Simulation summary

La2H3 (P-3m1, trigonal) | r2SCAN+rVV10 | net magnetic moment μ 0.17 μ_B/atom
Cs3Na2GeAs3 (P-62m) | r2SCAN+rVV10 | net magnetic moment μ 0.00 μ_B/atom
Nb3RhSe6 (P6322, hexagonal) | DFT-r2SCAN | net magnetic moment μ 0.00 μ_B/atom
AlSrF5 (I4/m, tetragonal) | DFT-r2SCAN | net magnetic moment μ 0.00 μ_B/atom
Cu2La3Si4 (P-62m, hexagonal) | r2SCAN+rVV10 | net magnetic moment μ 0.10 μ_B/atom
SnTiS2 (R-3m, rhombohedral) | r2SCAN+rVV10 | net magnetic moment μ 0.00 μ_B/atom
Ni3Si7P10 (C222) | DFT-r2SCAN | net magnetic moment μ 0.00 μ_B/atom
Bi2Pd2Ba (P4/nmm, tetragonal) | r2SCAN+rVV10 | net magnetic moment μ 0.00 μ_B/atom
PdLi2H3 (Pmma, orthorhombic) | DFT-r2SCAN | net magnetic moment μ 0.00 μ_B/atom
ReWTe2 (Pm, monoclinic) | r2SCAN+rVV10 | net magnetic moment μ 0.00 μ_B/atom
Ce2ON2 (P-3m1) | DFT-r2SCAN | net magnetic moment μ 0.00 μ_B/atom
Cd3SCl4 (R3m) | r2SCAN+D4 | net magnetic moment μ 0.00 μ_B/atom
PbSnBF7 (P1, triclinic) | DFT-r2SCAN | net magnetic moment μ 0.00 μ_B/atom
MnMo6 (R-3, rhombohedral) | DFT-r2SCAN | net magnetic moment μ 0.00 μ_B/atom
ZnIn2S4 (P21/m) | r2SCAN+rVV10 | net magnetic moment μ 0.00 μ_B/atom
Pd6PrSi4 (P-6m2, hexagonal) | DFT-r2SCAN (remark: 4f moments left out) | net magnetic moment μ 0.00 μ_B/atom
Y2BP7O22 (R3c) | DFT-r2SCAN | net magnetic moment μ 0.00 μ_B/atom
NbZrCaN3 (P3m1, trigonal) | DFT-r2SCAN | net magnetic moment μ 0.00 μ_B/atom
CsLi5Sb2 (R-3m) | DFT-r2SCAN | net magnetic moment μ 0.00 μ_B/atom
ZrTe4 (P4/mcc, tetragonal) | r2SCAN+rVV10 | net magnetic moment μ 0.00 μ_B/atom
BiSr3O (Pm-3m, cubic) | DFT-PBE | net magnetic moment μ 0.00 μ_B/atom
TeBr2F2 (Fmm2) | DFT-r2SCAN | net magnetic moment μ 0.00 μ_B/atom
SnLa3Sb (Cmmm, orthorhombic) | r2SCAN+rVV10 | net magnetic moment μ 0.00 μ_B/atom
Zn4CaO5 (I-4, tetragonal) | DFT-HSE06 | net magnetic moment μ 0.00 μ_B/atom